DFT results

Task: estimate the DFT-LDA result for ordered In₀.₅Ga₀.₅P₀.₅As₀.₅ (Cm).
Answer: V/N 23.5 A^3/atom

Task: estimate the DFT-LDA result for orthorhombic nickel monosilicide (Pnma).
Answer: average DOS within approximately ±0.2 eV of the Fermi level 0.268 states/eV per atom